Formula	Space group	System	Method	Result
tetragonal Ca₅Ag₂Bi	I4/mcm, tetragonal	neutral Bi-site vacancy (V_Bi)	DFT (r2SCAN)	change of the net moment by a vacancy -1.27 μB
trigonal Cs₂Ni₃₃Ge₁₅	P3̄m1, trigonal	-	r²SCAN+rVV10	energy of formation -0.24 eV/atom